Computed values

At the r2SCAN meta-GGA level, orthorhombic AgCu₅Sn₂ (space group Pmm2) (ε_biax = -1.6% in the (001) plane) (remark: doubtful: the k-mesh, or the interpolation on it, may be too coarse) shows a cell parameter along the b axis of 5.697 Å, a lattice parameter c of 4.871 Å, a smallest first-neighbour distance of copper of 2.601 Å and a longest Cu bond length in the first coordination shell of 3.096 Å.
At the GGA-PBE level, a nanosheet of As₄Se₃S₃ shows a cell parameter along the b axis of 11.72 Å, a ⟨dNN⟩ of 2.333 Å, a z_max − z_min of the atomic positions of 2.764 Å, a smallest first-neighbour distance of arsenic of 2.279 Å and a longest As bond length in the first coordination shell of 2.456 Å.